1. clean Ru(0001) surface, tricarbonyl(trimethylenemethane)ruthenium adsorbed on a full inhibitor layer of imidazole (bound by imidazole → C3H3N2* + ½ H2; 4.4 per nm²), less one molecule per cell,, 1.57 nm² periodic slab model: r2SCAN+rVV10 (remark: not checked against measurements) adsorption energy for molecular (undissociated) adsorption, negative if favourable -0.82 eV
2. bare W(110), tris(cyclopentadienyl)lanthanum adsorbed on a full inhibitor layer of butanethiol (bound by BuSH → C4H9S* + ½ H2; 6.1 per nm²), 1.48 nm² cell: r2SCAN+rVV10 (remark: not checked against measurements) adsorption energy for molecular (undissociated) adsorption, negative if favourable -0.62 eV
3. amorphous SiO2 with 4.1 OH per nm², Mo(CO)6 adsorbed on a full inhibitor layer of octylphosphonic acid (bound by OctPO3H2 + OH* → PC8H18O3* + H2O; 4.1 per nm²), 1.45 nm² cell: HSE06-D3(BJ)//r2SCAN+rVV10 (remark: not checked against measurements; one patch of a glass that a learned potential made; the slab has a lower form) adsorption energy for molecular (undissociated) adsorption, negative if favourable -0.52 eV
4. TiN(111) with a full monolayer of O at the next-layer N lattice sites and 1/3 ML H bonded to O, (1-ethyl-1,4-cyclohexadiene)(ethylbenzene)ruthenium adsorbed, 0.93 nm² periodic slab model: r2SCAN+rVV10 (remark: not checked against measurements; crowded by its periodic images) adsorption energy for molecular (undissociated) adsorption, negative if favourable -1.40 eV
5. clean Ir(111) surface, bis(ethylcyclopentadienyl)ruthenium adsorbed on a full inhibitor layer of aniline (bound by aniline → aniline*; 1.3 per nm²), less one molecule per cell,, 1.59 nm² periodic slab model: optB88-vdW//r2SCAN+rVV10 (remark: not checked against measurements) adsorption energy for molecular (undissociated) adsorption, negative if favourable -1.31 eV
6. hydroxylated m-ZrO2(-111) with 4.5 bridging OH/nm², tetrakis(dimethylamido)zirconium adsorbed on a full inhibitor layer of butanethiol (bound by BuSH + OH* → C4H9S* + H2O; 3.0 per nm²), 1.33 nm² periodic slab model: rev-vdW-DF2//r2SCAN+rVV10 (remark: not checked against measurements) adsorption energy for molecular (undissociated) adsorption, negative if favourable -0.71 eV
7. amorphous HfO2 with 6.7 OH per 100 Å² of surface, (cyclopentadienyl)trimethoxohafnium adsorbed on a full inhibitor layer of acetic acid (bound by AcOH + OH* → C2H3O2* + H2O; 6.7 per nm²), 1.19 nm² periodic slab model: rev-vdW-DF2//r2SCAN+rVV10 (remark: not checked against measurements; one patch of a glass that a learned potential made) adsorption energy for molecular (undissociated) adsorption, negative if favourable -0.69 eV
8. Si(100)-(2×1), with one H on each dimer atom, carrying the product of MoOF4 → MoOF4* (with new covalent bonds, with further changes of bonds), H2 adsorbed, 1.18 nm² periodic slab model: optB88-vdW//r2SCAN+rVV10 (remark: not checked against measurements; the precursor's own reaction is doubtful) adsorption energy for molecular (undissociated) adsorption, negative if favourable -0.07 eV
9. clean Mo(110) surface, (cyclopentadienyl)indium adsorbed on a full inhibitor layer of butanethiol (bound by BuSH → C4H9S* + ½ H2; 5.9 per nm²), less one molecule per cell,, 1.54 nm² periodic slab model: rev-vdW-DF2//r2SCAN+rVV10 (remark: not checked against measurements) adsorption energy for molecular (undissociated) adsorption, negative if favourable -0.32 eV
10. disordered RuO2 layer on Ru(0001), with 3.8 OH per nm² (a model of ruthenium's native oxide), bis(ethylcyclopentadienyl)ruthenium adsorbed on a full inhibitor layer of acetic acid (bound by AcOH + OH* → C2H3O2* + H2O; 3.8 per nm²), 1.57 nm² cell: r2SCAN+rVV10 (remark: not checked against measurements; one patch of a glass that a learned potential made) adsorption energy for molecular (undissociated) adsorption, negative if favourable -1.19 eV
11. β-Si3N4(0001) terminated with 6.0 Cl/nm² and 6.0 NH/nm², (cyclopentadienyl)tris(dimethylamido)hafnium adsorbed, 1.50 nm² periodic slab model: HSE06-D3(BJ)//r2SCAN+rVV10 (remark: not checked against measurements) adsorption energy for molecular (undissociated) adsorption, negative if favourable -0.70 eV
12. amorphous MoO3 with 4.1 OH per nm² (a model of molybdenum's native oxide), bis(ethylcyclopentadienyl)ruthenium adsorbed on a full inhibitor layer of bis(dimethylamino)dimethylsilane (bound by SiMe2(NMe2)2 + H* → SiC4H12N* + C2H7N; 2.0 per nm²), 1.46 nm² cell: optB88-vdW//r2SCAN+rVV10 (remark: not checked against measurements; one patch of a glass that a learned potential made) adsorption energy for molecular (undissociated) adsorption, negative if favourable -1.00 eV